DFT results

We ran r2SCAN meta-GGA on ZnSe (+1.5% equibiaxial strain in (001)) and found that its strain energy is 2.223 meV per atom and its average in-plane stress (tensile positive) is 1.179 GPa. We ran CHGNet 0.3.0 (machine-learned potential) on GaB$_2$P$_3$ [Cmc2$_1$] (ε$_{biax}$ = +2.4% in the (100) plane, all other strains zero) and found that its strain energy is 10.97 meV per atom and its average in-plane stress (tensile positive) is 4.906 GPa. When Ga$_2$BAs$_3$ [Imm2] (-3% equibiaxial strain in (010)) is calculated with MACE-MPA-0 (machine-learned potential), the strain energy is 15.97 meV per atom and the average in-plane stress (tensile positive) is -4.286 GPa. We ran PBE+D3(BJ) on InGa$_3$Se$_2$S$_2$ [P3m1] (ε$_{biax}$ = -2.25% in the (0001) plane, all other strains zero) and found that its strain energy is 9.868 meV per atom and its average in-plane stress (tensile positive) is -2.901 GPa. We ran GGA-PBE on GaAs (+3% equibiaxial strain in (001)) and found that its strain energy is 12.84 meV per atom and its average in-plane stress (tensile positive) is 2.744 GPa. When GeSi$_5$C$_6$ [P3m1] (ε$_{biax}$ = -4.5% in the (0001) plane, all other strains zero) is calculated with GGA-PBEsol, the strain energy is 88.56 meV per atom and the average in-plane stress (tensile positive) is -32.39 GPa. We ran rigid-ion Morse (force field) on MnSnO3 [R3c] (+1% biaxial strain in the (0001) plane) and found that its strain energy is 2.080 meV per atom and its average in-plane stress (tensile positive) is 2.815 GPa. We ran PET-OMAD-S (machine-learned potential) on MgZnO2 [P4/mmm] (+1% biaxial strain in the (001) plane) and found that its strain energy is 1.642 meV per atom and its average in-plane stress (tensile positive) is 2.671 GPa. We ran PBE+D3(BJ) on TaW2MoSe8 [Pmm2] (+2% biaxial strain in the (010) plane) and found that its strain energy is 10.71 meV per atom and its average in-plane stress (tensile positive) is 4.166 GPa. When Ru$_3$Rh$_2$Al$_5$ [P4/mmm] (+1% equibiaxial strain in (100)) is calculated with GGA-PBEsol, the strain energy is 3.069 meV per atom and the average in-plane stress (tensile positive) is 3.700 GPa. We ran PET-OMat-S+D3(BJ) (machine-learned potential) on ordered Hf$_{0.75}$Zr$_{0.25}$O$_2$ [Pmm2] (+3% equibiaxial strain in (010)) and found that its strain energy is 15.70 meV per atom and its average in-plane stress (tensile positive) is 6.883 GPa. We ran DFT-LDA on Cd$_2$PI [P3m1] (-0.8% equibiaxial strain in (0001)) and found that its strain energy is 1.289 meV per atom and its average in-plane stress (tensile positive) is -0.863 GPa. We ran PET-MAD-S 1.6 (machine-learned potential) on NbWMoSi6 [Fmm2] (+1.6% biaxial strain in the (001) plane) and found that its strain energy is 10.09 meV per atom and its average in-plane stress (tensile positive) is 7.114 GPa. When MgZnGeO4 [Imma] (-1% uniaxial strain along [100]) is calculated with MACE-MPA-0 (machine-learned potential), the strain energy is 0.668 meV per atom and the σ (uniaxial, tension positive) is -1.958 GPa. We ran GGA-PBEsol on GaBO2S [Ima2] (+2.4% shear strain between [010] and [001]) and found that its strain energy is 0.395 meV per atom and its τ is 0.374 GPa. We ran MACE-MPA-0 (machine-learned potential) on Li$_2$TaNbO$_6$ [C2] (under uniaxial strain of +1% in the [010] direction) and found that its strain energy is 0.609 meV per atom and its σ (uniaxial, tension positive) is 1.508 GPa. When anatase TiO$_2$ (+0.8% equibiaxial strain in (100)) is calculated with Buckingham (force field), the strain energy is 1.732 meV per atom and the average in-plane stress (tensile positive) is 2.995 GPa. We ran r2SCAN+D3(BJ) on ZrTiI8 [C2] (-1% biaxial strain in the (100) plane) and found that its strain energy is 1.020 meV per atom and its average in-plane stress (tensile positive) is -0.380 GPa. We ran PBE+D3(BJ) on ordered In$_{0.5}$Ga$_{0.5}$Se [R3m] (+2% equibiaxial strain in (0001)) and found that its strain energy is 5.309 meV per atom and its average in-plane stress (tensile positive) is 1.638 GPa. We ran PET-OMat-S (machine-learned potential) on CuAu-ordered Ga2SbAs [P-4m2] (+1% biaxial strain in the (001) plane) and found that its strain energy is 1.422 meV per atom and its average in-plane stress (tensile positive) is 0.831 GPa. We ran rVV10 on ordered W$_{0.25}$Mo$_{0.75}$S$_2$ [P$\bar{6}$m2] (-1.6% equibiaxial strain in (0001)) and found that its strain energy is 7.979 meV per atom and its average in-plane stress (tensile positive) is -4.412 GPa. When MgHgZn$_2$O$_4$ [P3m1] (strained +6.75% in shear between [0001] and [1$\bar{1}$00]) is calculated with PET-OMAD-S (machine-learned potential), the strain energy is 3.717 meV per atom and the τ is 1.479 GPa. We ran GGA-PBE on YScN2 [P4/mmm] (+0.8% uniaxial strain along [110]) and found that its strain energy is 0.705 meV per atom and its σ (uniaxial, tension positive) is 2.302 GPa. When TaNb$_5$N$_6$ [Pmm2] (+2% [100] uniaxial strain, lateral dimensions fixed) is calculated with GGA-PBE, the strain energy is 6.857 meV per atom and the σ (uniaxial, tension positive) is 10.49 GPa.